{"compound": "ScZr2MgN", "space_group": "P4/mmm", "system": "+0.8% biaxial strain in the (001) plane", "method": "HSE06", "DOS near E_F (about ±0.2 eV) [states/eV per atom]": 0.363, "E_strained − E_unstrained [meV per atom]": 2.171, "mean in-plane normal stress in the tension-positive convention [GPa]": 2.281}
{"compound": "PdRuF6", "space_group": "R-3", "method": "AM05", "remark": "doubtful: a missing or small moment may come from starting with too little spin, or none", "DOS near E_F (about ±0.2 eV) [states/eV per atom]": 1.073, "spin polarization near E_F [%]": 12.82, "max. atomic spin moment m_s [Bohr magnetons]": 0.989}
{"compound": "Ge (germanium)", "space_group": "P-62m", "method": "HSE06", "remark": "doubtful: differences from other cells or methods may come from unequal k-meshes, smearings or other settings", "DOS near E_F (about ±0.2 eV) [states/eV per atom]": 0.413}
{"compound": "Pt3Cd", "space_group": "Pm-3m", "system": "constrained to the Pt3In lattice", "method": "MS-B86bl", "DOS near E_F (about ±0.2 eV) [states/eV per atom]": 0.901, "avg. Fermi velocity v_F [10⁵ m/s]": 4.416}
{"compound": "Ta3In", "space_group": "Pm-3n", "method": "SCAN+rVV10", "DOS near E_F (about ±0.2 eV) [states/eV per atom]": 1.354, "energy relative to the P4/mmm phase [meV per atom]": 70.39}
{"compound": "TaMo3", "space_group": "Immm", "system": "+3% shear, axes [010] and [001]", "method": "HSE06", "DOS near E_F (about ±0.2 eV) [states/eV per atom]": 0.368, "avg. Fermi velocity v_F [10⁵ m/s]": 8.481, "E_strained − E_unstrained [meV per atom]": 7.316, "σ_shear [GPa]": 4.887}
{"compound": "Sc4IrZn3", "space_group": "P4/mmm", "method": "r2SCAN", "DOS near E_F (about ±0.2 eV) [states/eV per atom]": 0.621}
{"compound": "ScIn2Al", "space_group": "P4/mmm", "method": "HSE06", "DOS near E_F (about ±0.2 eV) [states/eV per atom]": 0.428, "Voigt–Reuss–Hill shear modulus [GPa]": 36.29, "Young's modulus E in the Hill approximation [GPa]": 93.13, "single-crystal elastic constant C11 [GPa]": 131.3, "single-crystal elastic constant C12 [GPa]": 41.57, "single-crystal elastic constant C13 [GPa]": 44.33}
{"compound": "CuPt4", "space_group": "I4/m", "method": "PBEsol", "DOS near E_F (about ±0.2 eV) [states/eV per atom]": 1.262}
{"compound": "MnFe2Co3", "space_group": "P4/mmm", "system": "-1.2% biaxial strain in the (110) plane", "method": "BLYP", "DOS near E_F (about ±0.2 eV) [states/eV per atom]": 0.524, "spin polarization near E_F [%]": -10.68, "max. atomic spin moment m_s [Bohr magnetons]": 3.122}
{"compound": "W3NbC2Si2", "space_group": "P3m1", "method": "PBEsol+SOC", "DOS near E_F (about ±0.2 eV) [states/eV per atom]": 0.483}
{"compound": "V3S2Se4", "space_group": "P-3m1", "method": "rVV10", "DOS near E_F (about ±0.2 eV) [states/eV per atom]": 0.504, "spin polarization near E_F [%]": 7.01, "max. atomic spin moment m_s [Bohr magnetons]": 0.856}